At the RPBE at r2SCAN's lattice level, substitutional oxygen on the nitrogen site neighboring oxygen in an interstitial position in β-Si3N4 (charge -1, Cs symmetry, atom: the defect's O with the longer distance to its nearest Si, with 2 Si as neighbours) (remark: the structure may be metastable in r2SCAN) shows a highest single-atom vibrational wavenumber with all other atoms frozen of 851 cm⁻¹.
At the LDA level, t-phase Hf0.5Zr0.5O2 (P42/nmc) with 6.25% Sr (cation-site basis) and 3.12% compensating O vacancies (O-site basis) (ε_xx = ε_yy = +2% referred to the polar phase's (111) plane, this phase's own lowest-energy orientation, one SQS realization, Hf15Zr15Sr2O62) (remark: not checked against measurements; the tetragonal cell is distorted, and is tetragonal only on average) shows an average high-frequency dielectric constant ε_∞ of 5.21.